First-principles data

Ca$_{8}$Pd (Fm$\bar{3}$m, #225) | MS2 (remark: doubtful: it includes the strain energy of another functional's geometry) | E$_{form}$: -0.13 eV atom⁻¹
CdMg$_{4}$Se$_{8}$Zn$_{3}$ (C2, #5), ε_[001] = +1.5%, uniaxial | r2SCAN0 | calculated VBM–CBM gap: 3.82 eV